Computed values

Within LDA, corundum-type gallium(III) oxide (remark: doubtful: it includes the strain energy of another functional's geometry) is found to have an energy of formation of -2.2 eV/atom. When Ga2O3 (monoclinic, C2/m) is measured, the formation enthalpy is -1089.1 kJ/mol (298 K).

MnFe2Ni3 (space group Pmma, No. 51) (uniaxially strained by -1.5% along [001]) was studied in GGA-PBE, where its density of states within about 0.4 eV of the Fermi level equals 0.972 states/eV per atom, its spin polarisation near the Fermi level equals -28.39 %, its largest spin moment on one atom equals 3.125 μB and its uniaxial stress, positive in tension equals -0.273 GPa.

Within PET-OMat-S (machine-learned potential), ordered Si0.5Ge0.375Sn0.125 (space group Pm, No. 6) (biaxially strained by +2% in the (001) plane) is found to have an energy relative to the unstrained cell of 8.412 meV/atom and a mean in-plane stress, positive in tension of 2.806 GPa.

Within LDA, NbW3S8 (space group Pmm2, No. 25) (constrained to the NbW3Se8 lattice) is found to have a density of states within about 0.4 eV of the Fermi level of 0.264 states/eV per atom.

ZnSnO3 (space group R32) was studied in PBE0@PBE, where its calculated band gap equals 3.7 eV. In experiments on ZnSnO3 (phase not stated), the band gap is 3.5 eV (1e+20 carriers per cm³).

Within MACE-MPA-0 (machine-learned potential), ordered In0.5Ga0.25Al0.25As (space group P3m1, No. 156) is found to have an energy of formation of -0.3 eV/atom.

IrRhCo2 (space group P2/m) was studied in r²SCAN, where its calculated band gap equals 0.0 eV.

Within r²SCAN, Ta2MoIn (space group Fm-3m, No. 225) is found to have a calculated band gap of 0.0 eV.

Gd3Pt6NiC2 (space group P63/mmc, No. 194) was studied in PBE+U, where its net moment equals 1.8 μB/atom.

Within GGA-PBE, a two-dimensional (2D) nanosheet of As2SeS2 (biaxially strained in plane by +1%) is found to have an electron affinity of 3.7 eV.

Within LDA, InGa5As3Sb3 (space group P3m1, No. 156) is found to have a calculated band gap of 0.0 eV.

Within MACE-MPA-0 (machine-learned potential), NbSi3C2Ge2 (space group P3m1, No. 156) is found to have a shear modulus (Hill average) of 39.91 GPa, a Young's modulus (Hill average) of 108.6 GPa, an elastic constant C11 of 205.1 GPa, an elastic constant C12 of 101.1 GPa, an elastic constant C13 of 83.00 GPa and an elastic constant C33 of 224.6 GPa.

Within GGA-PBE, TaTiSiGe (space group Pm) is found to have a density of states within about 0.2 eV of the Fermi level of 0.537 states/eV per atom.

Within PET-OMat-S (machine-learned potential), SrHfO3 (strontium hafnate) (space group P63/mmc, No. 194) is found to have a volume of 15 Å³/atom.

Within GW (G0W0 from PBE), ordered Cs0.5Rb0.5F (space group P4/mmm, No. 123) is found to have a calculated smallest direct gap of 8.464 eV.

Li2SbNbO6 (space group R-3, No. 148) was studied in HSE06@PBE, where its calculated band gap equals 4.7 eV.